Simulation summary

| formula | space group | case | functional | remark | result |
|---|---|---|---|---|---|
| adsorbate-free Mo(110) | - | surface Mo atom (bonded to 10 Mo, and to Mo of the adsorbate; 0.1 Å above the adsorbate-free surface's top heavy atom) beside intact adsorbed Mo(C6H6)2, adsorption density 0.89 nm⁻² | r2SCAN+rVV10 | partly dissociated, with a bond stretched by over 18% | shortest Mo-Mo bond distance 2.63 Å; maximum Mo–Mo bond length 3.40 Å; d(Mo–Mo) to the adsorbate 2.53 Å |
| surface reaction Si₃H₈(ads) → SiH₃SiHSiH₃(ads) + H(ads) on Co/Si-terminated CoSi(100) initially covered with PF₃ at 4.3 per nm² | - | simulation cell of 1.17 nm² in the surface plane | harmonic transition-state theory on r2SCAN+rVV10//rev-vdW-DF2 | the same calculation in rev-vdW-DF2 missed its lab check on clean surfaces' barriers; an adsorbate has partly split; the slab's lower magnetic state isn't used; further bonds break past the saddle | common logarithm of the rate constant of the back reaction in s⁻¹ per site, at 300 °C and unit coverages 2.2 |
| clean InN(0001) with a 2×2 In-adatom reconstruction | - | reaction N2H4(g) → N2H3* + H* (dissociative adsorption; N2H3 goes to the In rest atom and H to the In adatom) at an adatom and the nearest rest atom (bare In and bare In), 1.30 nm² slab cell | RPBE//r2SCAN+rVV10 | not checked against measurements; a structure isn't fully relaxed; its electronic state is in doubt; the surface has already gained unpaired spins | adsorption energy before reaction, E(adsorbed) − E(separated) -0.86 eV |
| one Cl atom replacing one O atom in amorphous In-Zn oxide (In:Zn atomic ratio 1:5) | - | EF = CBM, chemical-potential references ½Cl₂, ½O₂ | DD-PBE0 | a learned potential made the glass; not checked against measurements; some sites trap no further electrons | std. dev. of formation energy over sites, q = +1 0.34 eV |
| diamond-cubic Ge | Fd-3m | Li on Ge's site, charge -3, Li relaxed off the site, like an interstitial beside a vacancy | HSE06 (partly with r2SCAN force constants) + T-matrix | not checked against measurements; rough, as its electronic state depends on the k-points; rough, as an atom is too loosely held to be harmonic | lowest resonance frequency of phonon scattering from scattering phase shifts, sharp and broad resonances alike 1.6 THz |
| amorphous Ta₂O₅ with a surface OH density of 4.7 nm⁻² | - | Ta atom (in C6H18N3Ta; bonded to 3 N, and to 2 O of the surface) of the adsorbed product of the step O-H* + O-Ta(NMe2)4* → (O)2Ta(NMe2)3* + HNMe2 (earlier: Ta(NMe2)5 binds at O-H and loses NMe2 as HNMe2), adsorption density 0.79 nm⁻² | PBEsol ΔSCF on r2SCAN+rVV10 geometries | its lab check passed, but had no case like this; one small patch, and a learned potential made the glass; the surface is metastable, as it has a lower form; its calibration, in a metal, may not carry over; the product may have lower forms; less sure for a transition metal in a compound | Ta 4f7/2 binding energy (referenced to the vacuum level of the adsorbate-free surface, calibrated to one measured line) 29.74 eV |
| Ge-segregated Ru(0001)/3C-SiC(111) coincidence interface, Si-terminated | - | area per solute 0.76 nm², supercell with 4:3 surface cells, rotation angle 30°, in-plane strains in SiC of 1.4% and 1.4% | RPBE | not checked against measurements; an idealized interface, with no sites tried inside the SiC | ΔE_seg for the most stable segregation site, bulk Ru substitutional reference (negative = attractive) -0.64 eV |
| transition state for diffusion of F into the Al-terminated γ-TiAl(110) surface | - | indices of the four-atom cell, the most weakly bound atom of an adsorbed layer of 10.2 F atoms/nm² (7 per cell), with the others left on the surface, between its most stable site on the surface and that up to 2.15 Å deep | rev-vdW-DF2 | rough, as the saddle is mainly a motion of other atoms | lower of the two F vibrational frequencies perpendicular to the path (host atoms fixed) 248 1/cm; frozen-host vibration frequency of the fluorine atom for the harder of its two modes transverse to the path 423 1/cm |
| amorphous ternary oxide containing indium and gallium in a mole ratio of 3 to 1 | - | O atom (bonded to 2 In and 1 Ga; 3.47 Å from the defect) at an O vacancy holding one H (charge -1; as H on metal; the missing O was bonded to 4 In; nearest metals In at 1.7 Å, In at 2.3 Å, In at 2.4 Å, In at 2.7 Å and In at 3.2 Å) | HSE06 on r2SCAN geometries | such values missed their lab check; a learned potential made the glass; it may ionize in a larger cell; metals trap two of the electrons, and in HSE06 such forms are almost never as stable as charge +1 | electric quadrupole coupling constant C_Q of the O-17 nucleus 5.51 MHz |
| reaction Al(CH3)2(Cp)* → Al(CH3)(Cp)* + CH3* on Al/Cu-terminated η2-CuAl(001) (axes b < c < a) | - | - | RPBE//rev-vdW-DF2 | this method puts whole depositions too far uphill | reaction energy with each species adsorbed separately -0.05 eV |
| NiSi | Pnma, no. 62 | randomly distributed substitutional In on Si sites, Si-site fraction 6%, overall site fraction 3.1/100 | PBEsol | - | typical In–In NN distance 4.57 Å; typical nearest-neighbor distance from In to Si 2.80 Å; typical nearest-neighbor distance from In to Ni 2.47 Å; typical Si–Si NN distance 2.65 Å; typical nearest-neighbor distance from Si to Ni 2.27 Å; typical Ni–Ni NN distance 2.62 Å |
| amorphous Ga-Zn oxide (Ga:Zn = 1:1) | - | O atom (bonded to 1 Ga and 3 Zn; 3.17 Å from the defect) at an O vacancy (charge +2; the missing O was bonded to 2 Ga and 1 Zn; nearest metals Zn at 1.5 Å, Ga at 2.1 Å, Ga at 2.9 Å, Zn at 3.1 Å and Ga at 3.3 Å) | HSE06 on r2SCAN geometries | such values missed their lab check; a learned potential made the glass; includes a lasting rearrangement of the glass | electric quadrupole coupling constant C_Q of the O-17 nucleus 3.16 MHz |
| OsAl | Pm3̄m, no. 221 | V_Os–Br complex, Br adjacent to 8 Al and 6 Os, including the cost of creating the vacancy, HBr as Br source with H₂ as by-product, elemental reservoir for the removed Os | PBEsol on rescaled r2SCAN geometries | not checked against measurements | heat of solution without zero-point correction 3.72 eV; ΔE_sol (with r2SCAN ZPE correction) 3.71 eV |
| second intermediate in the aqueous cleavage of the Si-P bond of SiH2(OH)-PH2 (a cluster model of phosphorus-doped silicon) by water (helped by NH3) | - | 3 further explicit waters, etchant at 1 mol/L, associative path; at this point: with the bond broken and a new group on the center | B3LYP-D4/C-PCM | - | silicon–phosphorus separation along the bond to the leaving group 4.104 Å |
| non-polar orthorhombic Hf₀.₅Zr₀.₅O₂ (space group Pbcn) co-doped with 3.12 cat.% Si and 3.12 cat.% Ce | - | unstressed, disorder represented by a single Hf₁₅Zr₁₅SiCeO₆₄ quasirandom cell | r2SCAN+rVV10 | not checked against measurements | energy difference from the polar Pca2_1 phase, E − E(Pca2_1) 75.2 meV per formula unit |
| short-circuited RuO₂(100)/Pca2_1-Hf₀.₅Zr₀.₅O₂(001)/RuO₂(100) heterostructure with each electrode terminated by its O plane | - | 8 cation planes thick, ordered alloy, rutile RuO2 strained to fit the film, abrupt single-domain model, polarization counted from cubic fluorite, with 1/2 O removed and 1/2 F added for each outermost cation at its top interface, polarized toward the top interface, at the interface that the polarization points toward | r2SCAN+rVV10 | not checked against measurements; an electrode reconstructed; the film reconstructed here | greatest out-of-plane protrusion of the film's O atoms past its interfacial cation layer 0.81 Å |
| a Si dangling bond (backed by two C and one N) near the interface of nitrided SiO2 on 4H-SiC(11-20) | - | 0.6 Å into the 4H-SiC from interface 1, total charge 0, reaction: Si• + H2O → Si-OH + H | r2SCAN+rVV10 | one path at one site in one model; the bonds that change differ from those named; not checked against measurements | ETS − E(DB⁰) − E(H₂O, gas) 0.36 eV; formation energy of the final state from the neutral dangling bond and gas-phase H₂O -0.51 eV |
| amorphous In-Ga-Zn oxide (In:Ga:Zn = 2:1:3) | - | H atom (neighbours In at 1.95 Å (which has 5 O), In at 1.98 Å (5 O); nearest O at 2.59 and 2.63 Å) at an O vacancy holding one H (charge +1; as H on metal; the missing O was bonded to 3 In and 1 Zn; nearest metals In at 2.0 Å, In at 2.1 Å, Zn at 2.5 Å, In at 2.6 Å and Zn at 3.2 Å) | HSE06 on r2SCAN geometries | such values missed their lab check, which had only other elements; a learned potential made the glass | C_Q(²H) 0.057 MHz; EFG asymmetry parameter η 0.07 |
| wurtzite AlN | P6₃mc, no. 186 | Ca_Al-Mg_Al complex, charge 0, spin 1, about Cs symmetry, nucleus: Al with 4 N at 1.86 to 1.94 Å, 1.94 Å from the atom with the most spin | DD-PBE0 on HSE06 geometries | the ground state is unsure; the isotropic part lacks core polarization | isotropic hyperfine parameter a for ²⁷Al -10.7 MHz; ²⁷Al anisotropic hyperfine constant b (A∥ = a + 2b) 0.48 MHz |
| H at the Σ7 (111) twist grain boundary in fcc Cu | - | one solute atom per 1.16 nm² | r2SCAN | this method missed its lab check | segregation energy at the most stable site, relative to an interstitial site in bulk Cu (negative = favorable segregation) -0.16 eV |
| perovskite-type SrZrO₃/BaZrO₃ superlattice with (111) interfaces | - | 3/1 cation-plane period, relaxed to zero stress, P21 symmetry, pseudocubic axes a ≤ b ≤ c, monodomain at 0 K with the strain fixed | r2SCAN+rVV10 with PBEsol's Born charges and ε∞ | not checked against measurements; the cell is polar, so this may be a frozen ferroelectric's response | out-of-plane dielectric constant between fields of ±1 MV/cm 39.5; field-induced out-of-plane polarization at 1 MV/cm 3.41 μC/cm2; energy stored per unit volume at 1 MV/cm along the layer normal 1.70 J/cm³ |
| an N vacancy with added H near the interface of Al2O3 on GaN(0001) | - | 6.2 Å into the GaN from interface 2, the N face, (000-1), of GaN against Al2O3 | HSE06 | one site in one model; the passivant doesn't stay bonded at the defect; not checked against measurements | E_bind(H) referenced to H interstitial 5.1 Å deep in GaN, EF at valence-band maximum of GaN, positive for binding -0.18 eV; ΔEb (positive if bound) with respect to H_i 5.1 Å deep in the GaN, EF at midgap(GaN) 0.60 eV |
| reaction Al(CH3)2(Cp)* → Al(CH₃)₂* + (Cp)* on Al/Ru-terminated RuAl(110) | - | - | optB88-vdW//rev-vdW-DF2 | the same calculation in rev-vdW-DF2 missed its lab check; further bonds break past the saddle | apparent activation barrier, referenced to the gas-phase reactant -2.39 eV |
| adsorbate-free Pt(111) | - | reaction NMe2* → MeN=CH2* + H* (ligand's decomposition on a metal; following HNMe2 → NMe2* + H), 1.07 nm² slab cell | rev-vdW-DF2//r2SCAN+rVV10 | its electronic state is in doubt | activation energy 0.13 eV; reverse activation energy 0.64 eV |